Calculated properties

compound & space group & system & functional & result \\
\hline
Fe2CoNi & P4/mmm & - & WC & N(E) within ~0.2 eV of E_F 1.176 states/eV per atom; average Fermi velocity 2.382 10⁵ m/s; spin polarization P close to the Fermi level -74.21 %; largest atomic spin magnetic moment 2.656 μB \\
CaIrGaSn & Cmc2₁ & 0.5 GPa & rev-vdW-DF2 & N(E) within ~0.2 eV of E_F 0.474 states/eV per atom \\
Y₃PbC & Pm-3m & - & DFT (PBEsol) & N(E) within ~0.2 eV of E_F 0.447 states/eV per atom \\
Ru₄Al₅Ge & Cmmm & - & vdW-DF-C09 & N(E) within ~0.2 eV of E_F 0.217 states/eV per atom \\